DFT results

VPtNi (No. 47), (001) biaxial strain, ε = -3%
functional: WC
theoretical band gap: 0.00 eV

Mg2GeZnO4 (R3m), on the lattice of Mg2CdZnO4
functional: GGA-PBE
theoretical band gap: 1.65 eV

chalcopyrite MgGeAs2, in the unit cell of CdGeAs2
functional: r²SCAN
hole mass (harmonic mean over directions): 0.180 m_e

TiCoNi2Al2 (Amm2)
functional: GGA-PBE
density of states within about 0.2 eV of the Fermi level: 0.726 states/eV per atom

BiVO4 (No. 65)
functional: GGA-PBEsol
remark: doubtful
density of states within about 0.2 eV of the Fermi level: 0.099 states/eV per atom

LaAlGe (I41md)
functional: DFT-LDA
formation energy: -0.75 eV/atom

PtNi2 (No. 71), uniaxial strain ∥ [100]: -1%
functional: PET-OMat-S (machine-learned potential)
energy relative to the unstrained cell: 0.970 meV/atom
uniaxial stress, positive in tension: -2.513 GPa

CaFCl (P4/nmm), on the lattice of SrFCl
functional: r2SCAN+D3(BJ)
remark: without LO-TO splitting
highest zone-center phonon frequency: 307 cm-1

ordered Cd0.5Hg0.5Se0.5Te0.5 (No. 25)
functional: r²SCAN
longest distance from Cd to its first shell of neighbours: 2.821 Å

Mo3TiN4 (No. 166)
functional: DFT-LDA
theoretical band gap: 0.00 eV

AlB5P6 (No. 6)
functional: rev-vdW-DF2
density: 2.826 g/cm³
mean distance to the nearest neighbour: 1.995 Å
lattice constant a: 5.796 Å
lattice constant b: 3.303 Å
lattice constant c: 8.192 Å
β of the conventional cell: 90.44 °

Co3TlN (No. 221), spins antiparallel between neighbouring (111) planes
functional: GGA-PBEsol
density of states within about 0.4 eV of the Fermi level: 1.099 states/eV per atom
largest spin moment on one atom: 0.551 μB
energy relative to the ferromagnetic start: 35.63 meV per Co atom

Tl2BiSbTe4 (No. 12)
functional: GGA-PBEsol
volume: 33.1 Å³/atom

La2LuAl3O9 (No. 65)
functional: GGA-PBE
mean electron effective mass: 0.55 m_e

VMo2NbO8 (No. 47), P = 3 GPa
functional: r²SCAN
remark: doubtful
longest distance from V to its first shell of neighbours: 1.967 Å
change in volume: -1.097 %

ordered ScGa0.5Al0.5O3 (No. 187), uniaxial strain ∥ [1-100]: -2.25%
functional: GGA-PBEsol
mean electron effective mass: 0.55 m_e